Computed values

With PBEsol on HSE06 geometries, we obtain for Sn on Ga's site with added H (charge +2; 0.6 Å into the amorphous InGa3Zn2O8 from the interface; nearest its centre are O at 0.9 Å, Sn at 1.3 Å and H at 1.3 Å) in a stack of amorphous Al2O3 on amorphous InGa3Zn2O8 (remark: atoms' shifts narrowly missed their lab check; one small model of the interface; includes a wider rearrangement of the stack; an unsure alignment) a defect-induced initial-state Al 2p CLS of a single atom at 3.1 Å from the centre of the defect of 0.19 eV, a defect-induced initial-state O 1s CLS of a single atom at 3.2 Å from the centre of the defect of 1.13 eV, a defect-induced initial-state O 1s CLS of a single atom at 3.3 Å from the centre of the defect of 0.21 eV, a defect-induced initial-state O 1s CLS of a single atom at 3.5 Å from the centre of the defect of 0.36 eV, a defect-induced initial-state Al 2p CLS of a single atom at 3.6 Å from the centre of the defect of 0.38 eV and a defect-induced initial-state O 1s CLS of a single atom at 3.7 Å from the centre of the defect of 0.20 eV.
Calculations on a Si dangling bond (backed by two Si and one O) with added F (charge 0; 0.2 Å into the Si from the interface; nearest its centre are F at 0.8 Å, Si at 0.8 Å and O at 2.0 Å) in a stack of Al<sub>2</sub>O<sub>3</sub> on (001) silicon with PBEsol on HSE06 geometries (remark: atoms' shifts narrowly missed their lab check; one small model of the interface) yield a defect-induced initial-state Al 2p CLS of a single atom at 3.2 Å from the centre of the defect of -0.01 eV, a defect-induced initial-state O 1s CLS of a single atom at 3.5 Å from the centre of the defect of 0.03 eV, a defect-induced initial-state Si 2p CLS of a single atom at 3.5 Å from the centre of the defect of 0.04 eV, a defect-induced initial-state Si 2p CLS of a single atom at 3.7 Å from the centre of the defect of 0.11 eV, a defect-induced initial-state Al 2p CLS of a single atom at 3.7 Å from the centre of the defect of 0.01 eV and a defect-induced O 1s XPS binding energy shift in the initial-state approximation, averaged over 2 atoms located 3.8 Å from the center of the defect of -0.03 eV.
With PBEsol on HSE06 geometries, we obtain for an O vacancy (charge +2; 4.4 Å into the amorphous Al2O3 from the interface; nearest its centre are Al at 2.1 Å, Al at 2.2 Å and Al at 2.2 Å) in a stack of amorphous Al<sub>2</sub>O<sub>3</sub> on the (-201) surface of β-Ga<sub>2</sub>O<sub>3</sub> (remark: atoms' shifts narrowly missed their lab check; one small model of the interface; the glass has partly ordered) a defect-induced initial-state Al 2p CLS of a single atom at 2.1 Å from the centre of the defect of 1.56 eV, a defect-induced Al 2p BE shift without final-state effects (one atom 2.2 Å from the defect center, lower signed value of the 2 site types there) of 0.99 eV, a defect-induced Al 2p core-level binding energy shift (initial-state approximation, single atom at 2.2 Å from the defect centre, higher-valued of 2 groups there) of 1.15 eV, a defect-induced initial-state O 1s CLS of a single atom at 2.2 Å from the centre of the defect of 2.16 eV, a defect-induced initial-state O 1s CLS of a single atom at 2.3 Å from the centre of the defect of 1.55 eV and a defect-induced initial-state O 1s CLS of a single atom at 2.4 Å from the centre of the defect of 0.97 eV.